Calculated properties

Compound  Functional  Result
Cd₀.₅₆₂₅Hg₀.₄₃₇₅Te/CdTe heterostructure, coherently strained to (001)-oriented CdTe  HSE06 + spin-orbit coupling  conduction band discontinuity ΔE_c (positive if higher in the second layer) 0.526 eV; valence band discontinuity ΔE_v (positive if higher in the first layer) 0.225 eV; calculated E_g(first layer) 0.516 eV; calculated E_g(second layer) 1.27 eV
Ti₂AlN(0001)/AlAs(111)A stack  r2SCAN+rVV10  shortest nearest-neighbour distance across the interface 2.58 Å; interface dipole 1.10 eV
Hg₃S₂Cl₂(100) on top of BaSnO₃(100)  r2SCAN+rVV10 with HSE06 band edges  valence band discontinuity ΔE_v (positive if higher in the film) 0.121 eV; conduction band discontinuity ΔE_c (positive if higher in the film) 0.612 eV
Pt(100)/RuSb₂(010) stack  r2SCAN+rVV10  shortest nearest-neighbour distance across the interface 2.54 Å; interface dipole 1.09 eV